DFT results

orthorhombic magnesium titanium nitride (MgTiN2) (Pmma), spin-unpolarized by DFT-r2SCAN -> D_calc 3.64 g/cm^3, atomization energy per atom 5.51 eV/atom
monoclinic titanium iridium oxide (Ti11IrO24) (P2) by r2SCAN+U -> D_calc 4.93 g/cm^3, energy relative to competing phases 29 meV atom⁻¹
trigonal Ra2P2S6 (P-3m1) by r2SCAN+rVV10 -> D_calc 4.69 g/cm^3, energy relative to competing phases 26 meV atom⁻¹, atomization energy per atom 4.24 eV/atom
CsC4Bi2Se (P2/m) by r2SCAN+rVV10 -> D_calc 6.00 g/cm^3, energy relative to competing phases 59 meV atom⁻¹, atomization energy per atom 5.20 eV/atom, electronic density of states at the Fermi level N(EF) 0.11 per eV per atom
rhombohedral Ru4SeS7 (R-3) by DFT-r2SCAN -> D_calc 6.42 g/cm^3, energy relative to competing phases 19 meV atom⁻¹, atomization energy per atom 4.68 eV/atom
tetragonal rubidium magnesium tin sulfide (Rb2MgSnS4) (I-42m) by r2SCAN+rVV10 -> D_calc 3.48 g/cm^3, energy relative to competing phases 13 meV atom⁻¹, atomization energy per atom 3.64 eV/atom
monoclinic Ge16O (Cm), spin-unpolarized by DFT-r2SCAN -> D_calc 5.18 g/cm^3, atomization energy per atom 3.90 eV/atom
Sr7CrTa4V4O24 (P222) by r2SCAN+U -> D_calc 6.70 g/cm^3, energy relative to competing phases 33 meV atom⁻¹
monoclinic ScZr2Ni2 intermetallic (C2/m) by DFT-r2SCAN -> D_calc 6.37 g/cm^3, energy relative to competing phases 43 meV atom⁻¹, atomization energy per atom 5.30 eV/atom, electronic density of states at the Fermi level N(EF) 0.77 per eV per atom
Fe5Rh4Al (Amm2) by DFT-r2SCAN -> D_calc 9.14 g/cm^3, energy relative to competing phases 6 meV atom⁻¹, atomization energy per atom 5.27 eV/atom, electronic density of states at the Fermi level N(EF) 0.25 per eV per atom
TiO(CO3) (P212121) by DFT-r2SCAN -> D_calc 2.46 g/cm^3, energy relative to competing phases 53 meV atom⁻¹, atomization energy per atom 6.22 eV/atom
orthorhombic perovskite CdHfO3 by DFT-r2SCAN -> D_calc 9.05 g/cm^3, energy relative to competing phases 18 meV atom⁻¹, atomization energy per atom 5.96 eV/atom
tetragonal nickel gallium silicide (Ni2GaSi3) (P-4m2) by DFT-r2SCAN -> D_calc 5.64 g/cm^3, energy relative to competing phases -19 meV atom⁻¹, atomization energy per atom 4.73 eV/atom, electronic density of states at the Fermi level N(EF) 0.17 per eV per atom
trigonal barium lanthanum nickel sulfide (BaLa2NiS2) (P-3m1) by DFT-r2SCAN -> D_calc 5.33 g/cm^3, energy relative to competing phases 127 meV atom⁻¹, atomization energy per atom 4.99 eV/atom
rhombohedral bismuth gold telluride (Bi4AuTe3) (R-3m) by r2SCAN+rVV10 -> D_calc 9.21 g/cm^3, energy relative to competing phases 19 meV atom⁻¹, atomization energy per atom 2.85 eV/atom, electronic density of states at the Fermi level N(EF) 0.29 per eV per atom
rhombohedral potassium neodymium telluride (KNdTe2) (R-3m) by r2SCAN+rVV10 -> D_calc 4.93 g/cm^3